Calculated properties

| compound | system | theory | remark | Hf 4f BE shift vs. the same atom without the defect [eV] |
|---|---|---|---|---|
| m-HfO2(010) with TiN(001) top and bottom electrodes and 3.7 additional O atoms per nm² | Hf atom (bonded to 5 O at 1.97 to 2.29 Å and 1 F at 2.10 Å; bonded to the added F; 3.0 Å into the monoclinic HfO2(010) from the electrode's outer plane) at interstitial F (2.6 Å into the monoclinic HfO2(010) from the electrode's outer plane) in a stack | r2SCAN ΔSCF | atoms' shifts narrowly missed their lab check; one small model of the interface; includes a wider rearrangement of the stack; the frozen core made Hf's shifts 21% too large in test molecules | -0.21 |